{"formula": "InGaP₂", "sg": "Cmmm, orthorhombic", "xc": "GFN1-xTB (tight binding)", "mixing energy relative to GaP and InP in the P42/mnm structure [meV per atom]": -127.9}
{"formula": "InGa₃P₄", "sg": "Amm2, orthorhombic", "xc": "HSE06", "remark": "doubtful: it includes the strain energy of another functional's geometry", "mixing energy relative to GaP and InP in the P42/mnm structure [meV per atom]": 22.95}